formula & symmetry & method & result \\
\hline
YAgAu$_{3}$ & P2$_{1}$/m, monoclinic & DFT (r2SCAN) & plasma energy ħω_p 4.57 eV; v$_{F}$,rms 7.03 ×10⁵ m/s; resistivity–mean free path product (ρλ) 17.4 ×10⁻¹⁶ Ω m²; minimum plasma frequency 4.20 eV; largest principal plasma frequency 5.12 eV; best-axis ρλ 14.2 ×10⁻¹⁶ Ω m² \\
Cu3ZnGe & R-3m & DFT (r2SCAN) & interband contribution to ε$_{2}$ at 3 eV 10; interband contribution to ε$_{2}$ at 5 eV 6.9 \\
Na$_{2}$Cu(CO$_{3}$)(SO$_{4}$) & P2$_{1}$/m, monoclinic & r2SCAN+U & Cu 3d orbital occupancy per atom 9.3; Cu 3d-band center vs. VBM (occupied states) -3.00 eV; C 2p orbital occupancy per atom 1.4; C 2p-band center vs. VBM (occupied states) -6.00 eV; S 3p orbital occupancy per atom 1.2; S 3p-band center vs. VBM (occupied states) -6.95 eV \\
Mn4B2S6O25 & P-3 & r2SCAN+U & formation energy -1.86 eV atom⁻¹ \\
SrCa$_{3}$Cu$_{2}$O$_{6}$ & Cm, monoclinic & DFT (r2SCAN) & magnetic moment per atom 0.00 μB/atom \\
LiLuOSe & P4/nmm, tetragonal & DFT (r2SCAN) & valence-band hole effective mass within the ab plane 0.50 m0; hole effective mass along c 2.3 m0 \\
Ra$_{3}$P$_{2}$S$_{8}$ & P$\bar{3}$m1, trigonal & r2SCAN+rVV10 shifted to the HSE06 gap & refractive index in the long-wavelength limit 2.19; optical permittivity ε$_{opt}$ 4.80; n(589 nm) 2.27; birefringence Δn at long wavelengths 0.042; Δn at 589 nm 0.046; ν$_{d}$ 22 \\
Ca$_{2}$FeNi$_{3}$Ge$_{4}$ & P$\bar{4}$m2, tetragonal & DFT (r2SCAN) & N(E$_{F}$) 0.48 per eV per atom \\
Rb$_{2}$Y$_{2}$NpSe$_{6}$ & C2/m, monoclinic & r2SCAN+rVV10 & magnetic moment per atom 0.00 μB/atom \\
Ba$_{2}$Cu$_{6}$GaSi & R$\bar{3}$m, rhombohedral & DFT (r2SCAN) & elastic constant C$_{11}$ 118 GPa; elastic constant C$_{12}$ 61.4 GPa; elastic constant C$_{13}$ 44.9 GPa; elastic constant C$_{33}$ 110 GPa; elastic constant C$_{44}$ 22.9 GPa; elastic constant C$_{14}$ -9.9 GPa \\
La$_{3}$P & Pnma, orthorhombic & r2SCAN+rVV10 & La 5d orbital occupancy per atom 2.3; barycentre of the filled part of the La 5d band referenced to the Fermi energy -1.40 eV; La 4f orbital occupancy per atom 0.1; barycentre of the filled part of the La 4f band referenced to the Fermi energy -1.24 eV; P 3p orbital occupancy per atom 3.7; barycentre of the filled part of the P 3p band referenced to the Fermi energy -2.86 eV \\
BaIrO$_{5}$ & P$\bar{1}$, triclinic & r2SCAN shifted to the HSE06 gap & index of refraction at 589 nm along a principal axis tilted 21° from a 2.77; refractive index at 589 nm in a direction 33° from the b axis 3.25; refractive index at 589 nm at 36° to the c axis 4.87 \\